tetragonal Eu2O2(SO4) (europium oxysulfate) (I-42m, #121) | r2SCAN meta-GGA | mass per unit volume: 5.93 g/cm³ | E_coh per atom: 5.20 eV atom⁻¹
tetragonal K2HgSnTe4 (potassium mercury tin telluride) (I-42m, #121) | r2SCAN meta-GGA | mass per unit volume: 5.36 g/cm³ | decomposition energy (negative if stable): -15 meV per atom | E_coh per atom: 2.51 eV atom⁻¹